Simulation summary

Crystal, Space group, System, Method, Remark, Result
hexagonal TaCo, #194, "(10-10) surface, 8.6 Å slab", mBEEF, -, electronic DOS in a window of about ±0.2 eV centered on the Fermi energy 1.115 states/eV per atom
monoclinic Ta2CrSe6, #12, -, HSE06, -, electronic DOS in a window of about ±0.2 eV centered on the Fermi energy 0.222 states/eV per atom; spin polarisation near the Fermi level -45.06 %; maximum site-projected spin moment 3.034 Bohr magnetons
tetragonal Ti2As, #139, "(001) surface, 21.1 Å slab", optB88-vdW, -, electronic DOS in a window of about ±0.2 eV centered on the Fermi energy 0.928 states/eV per atom
Ti3In, I4/mmm, -, r²SCAN+rVV10, -, electronic DOS in a window of about ±0.2 eV centered on the Fermi energy 0.803 states/eV per atom; ⟨vF⟩ 2.703 10⁵ m/s
LuRhSn, P-62m, "(10-10) surface, 13.0 Å film", HSE06, doubtful, electronic DOS in a window of about ±0.2 eV centered on the Fermi energy 0.510 states/eV per atom
monoclinic TaMo2S3Se3, #8, -, r²SCAN+D3(BJ), -, electronic DOS in a window of about ±0.2 eV centered on the Fermi energy 0.320 states/eV per atom
trigonal Ru3Ir2Ni, #156, "(11-20) surface, 4.0 Å slab", r²SCAN, -, electronic DOS in a window of about ±0.2 eV centered on the Fermi energy 1.658 states/eV per atom
tetragonal ScPt2Zn, #123, -, r²SCAN, -, electronic DOS in a window of about ±0.2 eV centered on the Fermi energy 0.249 states/eV per atom; ⟨vF⟩ 8.365 10⁵ m/s
rhombohedral SrAu4CuGa2, #166, -, BEEF-vdW, -, electronic DOS in a window of about ±0.2 eV centered on the Fermi energy 0.394 states/eV per atom
rhombohedral CoNiCu3, #160, "(11-20) surface, 6.2 Å slab", r²SCAN+rVV10, -, electronic DOS in a window of about ±0.2 eV centered on the Fermi energy 0.575 states/eV per atom; spin polarisation near the Fermi level -45.08 %; maximum site-projected spin moment 2.115 Bohr magnetons
rhombohedral Co2Pd2Ni, #160, "(11-20) surface, 5.2 Å slab", r²SCAN, -, electronic DOS in a window of about ±0.2 eV centered on the Fermi energy 0.806 states/eV per atom; spin polarisation near the Fermi level -66.15 %; maximum site-projected spin moment 2.094 Bohr magnetons
Hf3Pd2NiGaAl2, -, "(010) surface slab, thickness ≈ 12 Å, indexed as {10-10} in the underlying hexagonal cell", r²SCAN, -, electronic DOS in a window of about ±0.2 eV centered on the Fermi energy 0.555 states/eV per atom
tetragonal Nb2Co2In, #127, "(100) surface, 10.5 Å slab", HSE06, -, electronic DOS in a window of about ±0.2 eV centered on the Fermi energy 0.546 states/eV per atom
tetragonal GdFe2B2, #139, "(100) surface, 7.2 Å slab", HISS, -, electronic DOS in a window of about ±0.2 eV centered on the Fermi energy 0.139 states/eV per atom; spin polarisation near the Fermi level 99.98 %; maximum site-projected spin moment 6.965 Bohr magnetons
Mo4GaGeC2, P-6m2, "(11-20) surface, 6.2 Å film", HISS, -, electronic DOS in a window of about ±0.2 eV centered on the Fermi energy 0.419 states/eV per atom
orthorhombic Fe5Co6Si, #71, "(001) surface, 5.9 Å slab", PBEsol, -, electronic DOS in a window of about ±0.2 eV centered on the Fermi energy 0.835 states/eV per atom; spin polarisation near the Fermi level -37.69 %; maximum site-projected spin moment 2.913 Bohr magnetons